{"formula": "Pd5AuIn6", "sg": "P2/m", "case": "neutral Au-on-Pd antisite (site 1 of 3), 24-atom cell, from the pure elements", "xc": "r2SCAN-L", "remark": "doubtful: it includes the strain energy of another functional's geometry", "E_form [eV]": 1.03}
{"formula": "ordered GaSe₀.₇₅S₀.₂₅", "sg": "Pmn2₁", "case": "neutral H interstitial defect, pure-element reservoirs, 32-atom supercell", "xc": "PBEsol+D3", "remark": "doubtful: it includes the strain energy of another functional's geometry", "E_form [eV]": 1.47}